We ran PBEsol on a neutral Se-on-Mn antisite in Mn2SSe [R-3m] (28-atom cell, from the pure elements) (remark: doubtful) and found that its defect formation energy is 1.16 eV.

When a neutral vacancy on the oxygen sublattice (next to 2 Si) in GeSiN<sub>2</sub>O [Cm] (30-atom host supercell, chemical potentials taken from the elemental phases) is calculated with SevenNet-l3i5+D3(BJ) (machine-learned potential), the defect formation energy is 6.07 eV.

When a neutral vacancy on the bismuth sublattice in BiSbTe<sub>3</sub> [R3m] (35-atom host supercell, chemical potentials taken from the elemental phases) is calculated with LDA (remark: doubtful: it includes the strain energy of another functional's geometry), the defect formation energy is 2.15 eV.

We ran LDA on a neutral O interstitial in MoN [P63/mmc] (32-atom cell, N-rich) (remark: doubtful: it includes the strain energy of another functional's geometry) and found that its defect formation energy is 1.17 eV.

We ran r2SCAN on the neutral oxygen interstitial in Hf<sub>2</sub>Zr<sub>2</sub>C<sub>3</sub>N [R-3m] (32-atom host supercell, chemical potentials taken from the elemental phases) and found that its defect formation energy is 0.90 eV.

We ran LDA on a neutral Sb interstitial in InGa5As2Sb4 [P1] (24-atom cell, from the pure elements) (remark: doubtful: it includes the strain energy of another functional's geometry) and found that its defect formation energy is 2.12 eV.

We ran SevenNet-0 (machine-learned potential) on a neutral vacancy on the magnesium sublattice in magnesium oxide (MgO) (32-site supercell, μ_O at the O-rich limit) (remark: doubtful: it includes the strain energy of another functional's geometry) and found that its defect formation energy is 2.62 eV.

We ran PBEsol on a neutral vacancy on the gallium sublattice in intermetallic LiAg<sub>2</sub>Ga [Fm-3m] (32-atom host supercell, chemical potentials taken from the elemental phases) and found that its defect formation energy is 1.57 eV.